We ran r²SCAN, on the structure from HSE06+D3 on AgGa2P5 (No. 121) and found that its ε_∞ (r2SCAN) is 12.45.